According to r2SCAN, HfThBr8 [I-4m2] has a directional harmonic mean hole mass ⟨1/mh*⟩⁻¹ of 0.828 m_e.